Simulation summary

At the Stillinger-Weber (force field) level, ordered Cd<sub>0.875</sub>Hg<sub>0.125</sub>Te (Cm) shows an average volume per atom of 33.9 Å^3/atom.
According to r2SCAN, Sc<sub>2</sub>GeTiO<sub>7</sub> (Cm) has a computed lowest direct band-gap energy E<sub>dir</sub> of 4.709 eV.